Calculated properties

Crystal	System	Theory	Remark	Result
OH on CO-precovered Mo(110) (10.7 CO/nm²)	cell cross-section 1.12 nm^2	r2SCAN+rVV10//rev-vdW-DF2	the same calculation in rev-vdW-DF2 missed its lab check on clean surfaces	formation energy (reference species: H2O(g), H2(g)) -1.08 eV; weakening of adsorption relative to the clean surface (positive if weaker) 0.48 eV
near-interface H interstitial in the m-ZrO2(001)/a-SiO2 stack	a-SiO2 at 0.7 Å from interface 1, q = +1 with 1 bonded O, q = -1 with 1 bonded Si, Fermi level at EV of monoclinic ZrO2, against gas-phase H2 molecules	DFT-r2SCAN	one site in one model; not checked against measurements	formation energy of the 0 charge state 2.28 eV; formation energy of the -1 charge state 3.84 eV
H adatom on Ir(111) precovered with 1.9 hexafluoroacetylacetonate per nm²	1.61 nm² cell, hfac: hexafluoroacetylacetonate	optB88-vdW//rev-vdW-DF2	the same calculation in rev-vdW-DF2 missed its lab check on clean surfaces	formation energy referenced to gas-phase H2 -0.44 eV
NH2 on Ru(10-15) with 2.4 Me-amd nm⁻² preadsorbed	1.69 nm² cell, Me-amd: N,N'-dimethylacetamidinate	optB88-vdW//rev-vdW-DF2	the same calculation in rev-vdW-DF2 missed its lab check on clean surfaces	formation energy (reference species: NH3(g), H2(g)) -0.79 eV
O interstitial near the o-Hf0.5Zr0.5O2(100)/a-SiO2 interface	1.6 Å into the orthorhombic Hf0.5Zr0.5O2 from interface 2, bonded to 2 Hf + 1 O + 1 Zr at charge +2, bonded to 1 Hf + 2 Zr at charge -2, Fermi level at the VBM of orthorhombic Hf0.5Zr0.5O2, against O2 molecules	DFT-r2SCAN	one site in one model; not checked against measurements	formation energy of the +1 charge state 0.45 eV; formation energy of the 0 charge state 0.81 eV
OC(O)CHCO adsorbate on Pt(111)	-	rev-vdW-DF2	this method missed its lab check	formation energy relative to H2O(g), CH4(g) and H2(g) 5.01 eV
interstitial H near the interface of Si3N4 on Si(111)	5.8 Å into the Si from interface 1, bonded to 2 Si at charge +1, bonded to 1 Si at charge -1, Fermi level at the VBM of Si, against H2 molecules	DFT-HSE06	one site in one model; not checked against measurements	formation energy of the +1 charge state 0.72 eV; formation energy of the 0 charge state 1.63 eV; formation energy of the -1 charge state 2.39 eV
single F-for-O substitution in a low-density model of amorphous InGaZnO4 at 5.53 g/cm³	O site, original bond lengths Ga–O 1.90 Å, Zn–O 2.02 and 2.12 Å, In–O 2.11 Å, EF at the CBM, referenced to ½F2 and ½O2	DFT-r2SCAN	a learned potential made the glass; not checked against measurements; one site in one model; it settled at another place or with other bonds	energy required to form the defect in charge state +1 -1.28 eV
CH3CCH2 adsorbed on Ni/Si-terminated NiSi(010) (axes b < a < c)	-	optB88-vdW//rev-vdW-DF2	the same calculation in rev-vdW-DF2 missed its lab check	formation energy (reference species: CH4(g), H2(g)) 1.88 eV
Cl on O's site in amorphous Ga-Zn oxide (Ga:Zn = 1:2)	at an O site originally bonded to Ga at 1.85 Å, Zn at 2.01 Å, Zn at 2.01 Å, Zn at 2.10 Å, Fermi level at the conduction band minimum, against ½Cl2 and ½O2	HSE06 (relaxed in HSE06)	a learned potential made the glass; not checked against measurements; one site in one model; may include the glass's own relaxation; the ion has left its site, so it's more like an interstitial near a neutral vacancy	energy required to form the defect in charge state -1 2.08 eV
CH3CCHCCH2 adsorbed on Al-terminated NiAl(100)	-	rev-vdW-DF2	this method missed its lab check	formation energy (reference species: CH4(g), H2(g)) 3.75 eV
PF2* on tetragonal MoSi2(110) (Mo/Si termination)	-	rev-vdW-DF2	this method missed its lab check; some starts fell apart, so it may be short-lived	formation energy relative to HF(g), PH3(g) and H2(g) -1.85 eV
substitutional Cl on the O site in amorphous Ga-Zn-O (Ga:Zn = 5:1)	O site originally coordinated by three Ga at 1.79, 1.88 and 1.91 Å, Fermi level at the CBM, relative to ½Cl2 and ½O2	DD-PBE0	a learned potential made the glass; not checked against measurements; one site in one model	energy required to form the defect in charge state +1 3.98 eV
Hf on Al's site near the interface of amorphous HfO2 on amorphous Al2O3	0.4 Å into the amorphous Al2O3 from interface 1, at a site bonded to 5 O, Fermi level at the VBM of amorphous HfO2, against hcp Hf and fcc Al	DFT-r2SCAN	one site in one model; not converged with the cell's size; not checked against measurements	formation energy of the +1 charge state -2.56 eV; formation energy of the 0 charge state 1.08 eV; formation energy of the -1 charge state 4.83 eV
CHCHCCH(O)CH2CH2CC adsorbed on Rh(100)	-	RPBE//rev-vdW-DF2	the same calculation in rev-vdW-DF2 missed its lab check	formation energy relative to CH4(g), H2O(g) and H2(g) 10.07 eV
Hf(MeCp)2(NH) adsorbed on Hf/N-terminated HfN(100)	-	RPBE//rev-vdW-DF2	the same calculation in rev-vdW-DF2 missed its lab check; an adsorbate's ring lies on the surface, and has nearly left its metal	energy of formation from Hf(s), CH4(g), NH3(g) and H2(g) 12.45 eV